Computed values

Crystal	Symmetry	Method	Result
GaCo4Hf	No. 216	DFT-r2SCAN	states at the Fermi level 1.44 per eV per atom
C9H20Cl2N2O5Pt	No. 2	r2SCAN+rVV10	energy above hull 196 meV/atom; cohesive energy 4.26 eV/atom; density 2.34 g/cm³; formation energy with spin-orbit coupling -0.449 eV/atom
CrAcSrO4	No. 107	r2SCAN+U	hole mass (in the ab plane) 2.8 m_e
caesium iodate	No. 31	DFT-r2SCAN	electron mass (along c) 0.50 m_e; electron mass (along a) 0.59 m_e; electron mass (along b) 1.3 m_e